Calculated properties

We ran HSE06 on the N_O defect in a-In-Ga-Zn-O with a cation ratio of In:Ga:Zn = 10:1:1 (O site with Ga–O = 1.87 Å and In–O = 2.19, 2.31 Å before defect formation) (remark: a learned potential made the glass; not checked against measurements, and a related check on crystals missed; a single hole may be bound too weakly; one site in one model) and found that its effective correlation energy U is 0.65 eV.

We ran r²SCAN on Si on Re's site at the I2 stacking fault on (0001) in Re in P63/mmc and found that its Bader charge of Si (on the site nearest the fault plane) is 0.01 e, its distance from Si to its nearest atom (on the site nearest the fault plane) is 2.749 Å, its Bader charge of Si (far from the fault) is -0.05 e, its distance from Si to its nearest atom (far from the fault) is 2.736 Å and its relaxation volume (far from the fault) is -1.7 Å³.

We ran LDA on Sc-substituted rutile TiO2 (8-f.u. supercell, 2 Sc_Ti, 1 oxygen vacancy) (most stable candidate in the search, (101) layer of P1 symmetry locked in plane to the RuO2 lattice, rutile prototype axes) (remark: the same calculation in PBEsol on the r2SCAN+rVV10 structure missed its lab check) and found that its optical permittivity along a is 6.06, its optical permittivity along b is 5.86 and its optical permittivity along c is 6.56.

We ran CCSD(T)//ωB97X-D3(BJ) on bond breaking in a free NCl molecule to give neutral N and Cl atoms (remark: not checked against measurements) and found that its bond dissociation energy at 0 K is 2.62 eV.

We ran r2SCAN+rVV10 on rescaled rev-vdW-DF2 geometries on substitutional I on the Ti site 4.2 Å below the Si-terminated C49-TiSi2(021) surface (axes a < c < b) (remark: the same calculation in rev-vdW-DF2 missed its lab check on pure metals; the real surface would probably be partly covered by its own adatoms) and found that its substitution energy (I taken from gaseous HI minus ½ H2, Ti returned to solid Ti) is 7.98 eV.

When BaIr2In9 in P6/mmm (r2SCAN structure) is calculated with r2SCAN + spin-orbit coupling, the ballistic conductance per area (across the (0001) plane) is 0.197 ×10¹⁵ S/m², the ballistic conductance per area (across the (10-10) plane) is 0.146 ×10¹⁵ S/m², the ballistic conductance per area (across the (11-20) plane) is 0.149 ×10¹⁵ S/m² and the ballistic conductance per area (across the (10-11) plane) is 0.184 ×10¹⁵ S/m².

When zinc blende GaN with Zn on 25% of the cation sites and Zr on 25% of the cation sites (stress-free, one quasi-random Ga24Zn12Zr12N48 cell) is calculated with LDA (remark: not checked against measurements), the energy relative to the wurtzite phase is 35.9 meV per formula unit.

When the reaction Mo(cht)(CO)3 → Mo(cht)(CO)2* + CO (Mo(cht)(CO)3 = tricarbonyl(cycloheptatriene)molybdenum) at a full inhibitor layer of (dimethylamino)trimethylsilane (bound by SiMe3(NMe2) + H* → SiC3H9* + C2H7N; 2.7 per nm²) on a-Al2O3 slab with 7.2 surface OH per nm² (1.11 nm² periodic slab model) is calculated with rev-vdW-DF2//r2SCAN+rVV10 (remark: not checked against measurements; a spectator ligand has slipped on or left its metal; one patch of a glass that a learned potential made; the slab has a lower form), the transition-state energy (relative to the separated reactants) is 1.82 eV, the activation barrier (from the adsorbed state) is 2.53 eV, the shift of the transition-state energy by the inhibitor (inhibited less uninhibited surface, each at its best site) is 1.39 eV, the reaction energy (from the separated reactants to the adsorbed products) is 1.44 eV and the reaction energy (from the separated reactants to the separated products) is 1.45 eV.

When the gas-phase ligand exchange Ir(acac)(CO)2 + AlH3 → IrH(CO)2 + AlH2(acac) (acac: acetylacetonate) is calculated with transition-state theory with Eckart tunneling on PW6B95-D3(BJ)//ωB97X-D3(BJ) (remark: not checked against measurements; in ωB97M-V at 300 °C it's limited by collisions, so only an upper bound; part of the path wasn't followed, so the barrier may be higher; overstated, as the saddle lies below the reactants), the log10 of the rate constant in cm³ molecule⁻¹ s⁻¹ (100 °C, high-pressure limit) is -9.4, the log10 of the rate constant in cm³ molecule⁻¹ s⁻¹ (200 °C, high-pressure limit) is -9.4, the log10 of the rate constant in cm³ molecule⁻¹ s⁻¹ (300 °C, high-pressure limit) is -9.5 and the log10 of the rate constant in cm³ molecule⁻¹ s⁻¹ (400 °C, high-pressure limit) is -9.9.

When polar o-Hf0.5Zr0.5O2 with 3.12% of the cations replaced by Be and 1.56% of the O sites left vacant as compensation (no applied stress, one SQS realization with cell contents Zr16Hf15BeO63) is calculated with GGA-PBEsol, the mean static permittivity (at fixed strain) is 23.9, the static permittivity along the long axis a (at fixed strain) is 20.7, the static permittivity along b (at fixed strain) is 26.0 and the static permittivity along the polar axis c (at fixed strain) is 25.0.

We ran B3LYP-D4/C-PCM on SiH(SiH3)2-GeH3(aq) (reactant, before attack at the bond written as a dash) and found that its Si-Ge distance (bond to the leaving group) is 2.394 Å.

We ran GGA-PBEsol on a 5-atom Ir cluster on bare ZrN(100) (lowest form found, unreacted with the surface) (remark: the same calculation in r2SCAN+rVV10 missed its lab check) and found that its binding energy per atom against isolated adatoms (positive if bound) is 0.93 eV, its energy to detach one atom as an isolated adatom is 1.23 eV, its energy per atom relative to the bulk metal is 1.26 eV, its binding energy per atom against free atoms (positive if bound) is 7.11 eV and its energy to split into adsorbed clusters of 3 and 2 atoms is 1.84 eV.

When one Al adatom on freestanding monolayer h-BN with a ring vacancy of six atoms whose 6 edge atoms each bear one H is calculated with HSE06+rVV10 on r2SCAN+rVV10 geometries (remark: not checked against measurements), the barrier to pass through the sheet from where it lands is 1.09 eV.

We ran r2SCAN+rVV10 on the band of the rock of CH2 bonded to C and N (mixed with the rock of CH3 bonded to C; 2 modes per cell) at the reacting site after the step O-H* + O-Hf(NEtMe)3* → (O)2Hf(NEtMe)2* + HNEtMe (earlier: Hf(NEtMe)4 binds at O-H and loses NEtMe as HNEtMe) on a-SiO2 with 4.1 surface OH sites per nm² (slab model with a cell area of 1.5 nm²) (remark: one small patch, and a learned potential made the glass; the product may have lower forms) and found that its share of the named motion in the band is 47 %.

We ran r2SCAN+rVV10//rev-vdW-DF2 on the dissociation of adsorbed N2O into adsorbed N2 and O on Rh(111) (remark: not checked against measurements; the slab's lower magnetic state isn't used) and found that its reaction energy (each species adsorbed separately) is -2.70 eV.

When the clean InP(110) surface after uptake of 10.9 H atoms/nm² (in-plane supercell area: 1.47 nm2) is calculated with r2SCAN+rVV10 (remark: a rebuilt layer, which a real surface needn't reach; this method missed its lab check on level shifts), the shift of the vacuum level from the unmodified surface (against the potential deep in the slab) is 0.19 eV.

When interstitial O in amorphous In-Ga-Zn oxide (In:Ga:Zn = 1:3:6) (at a site where it rests at charge 0 as a peroxide ion, with O bonded to Ga at 1.94 Å, Ga at 1.97 Å, Zn at 2.35 Å, and O bonded to Zn at 2.06 Å, Zn at 2.32 Å, Zn at 2.49 Å) is calculated with HSE06 (relaxed in HSE06) (remark: a learned potential made the glass; not checked against measurements, and a related check on crystals missed; one site in one model; a lower form of another sort isn't counted), the transition level below conduction band (0/-1) is 1.04 eV, the transition level below conduction band (-1/-2) is 1.87 eV, the transition level above valence band (0/-1) is 1.36 eV and the transition level above valence band (-1/-2) is 0.53 eV.

When thermal ALD of CoAl on Al/Co-terminated CoAl(110) from Co(EtCp)2, then Al(CH3)2Cl, then H2 (doses: 10 Pa for 2 s then 100 Pa for 10 s then 100 Pa for 10 s, with 5 s purges) is calculated with a mean-field microkinetic model on r2SCAN+rVV10//rev-vdW-DF2 (worse than guessing on published processes) (remark: this model missed its lab check; the model has no sink for the precursor's carbon, so any that stays limits growth; the slab's lower magnetic state isn't used), the lowest temperature of the ALD window (scanned from 50 to 400 °C) is 375 °C.

We ran ωB97M-V//ωB97X-D3(BJ) on the gas-phase dissociation SiPh⁻ → Si + Ph⁻ (remark: not checked against measurements) and found that its dissociation energy at 0 K is 3.58 eV.

We ran LC-ωPBE-D3(BJ)/SMD//B3LYP-D4 on the aqueous cleavage of the Si-O bond of Si(OSiH3)2F-OSiH3 (a cluster model of SiO2) by F⁻ (3 further explicit waters, etchant at 1 mol/L, associative path) (remark: this method missed its lab check; the change with temperature is unreliable) and found that its log10 of the Eyring rate per bond in s⁻¹ (80 °C, 1 mol/L of etchant) is -1.4.

We ran r²SCAN on an O atom (bonded to 2 In and 2 Zn at 2.02 to 2.21 Å) in amorphous multicomponent oxide with In, Ga and Zn cations in a mole ratio of 5:1:3 (melt-quench model no. 3, without defects) (remark: such values missed their lab check; a learned potential made the glass; the sign means little, as η is near 1) and found that its quadrupole coupling C_Q of ¹⁷O is -2.26 MHz and its field-gradient asymmetry η is 0.97.

We ran r²SCAN on a freestanding 1.29-nm-thick (100)-oriented thin film of NiAl in No. 221 (9 atomic layers, symmetric Al termination) and found that its density of states at the Fermi level is 0.413 states/(eV atom).

When boron replacing silicon in hafnon (HfSiO4) (charge -1, D2d symmetry, local vibrational mode: the 3rd highest of 3, mostly of atoms other than the defect's B, in a phonon gap) is calculated with r²SCAN (remark: its lab check passed, but had no case like this), the harmonic wavenumber is 752 cm-1.

When the reaction [MnO2(OH)2](aq) ⇌ [MnO3(OH)]⁻(aq) + H⁺(aq) is calculated with r2SCAN-D4/SMD//B3LYP-D4 with no outer waters and a literature proton hydration energy (remark: the same calculation in ωB97M-V/SMD missed its lab check; the method's mean absolute error on like measurements is 4.0 log units), the pKa at 25 °C is -1.5.